Calculated properties

Formula	Space group	System	Method	Lowest zone-centre optic mode frequency (negative when imaginary) [cm^-1]
KNbH$_3$	Pm$\bar{3}$m	+2% biaxial strain in the (111) plane	r²SCAN	171.4
Ti$_4$CrN$_3$	P6$_3$/mmc	-	PET-OMat-S (machine-learned potential)	44.07
In4PAs2Sb	Pmm2	-	GFN1-xTB (tight binding)	-29.45
Sn$_2$CSi$_2$	R3m	-	SevenNet-0 (machine-learned potential)	32.50
wurtzite GaAs	-	-1.6% uniaxial strain along [1-100]	GFN1-xTB (tight binding)	46.00
NiPt2	Fm-3m	-	MACE-MPA-0 (machine-learned potential)	120.4
Ir3Ag2Cu	P3m1	-	PET-OMat-S (machine-learned potential)	18.50
In3GaN4	P3m1	on the lattice of In3ScN4	DFT-LDA	68.11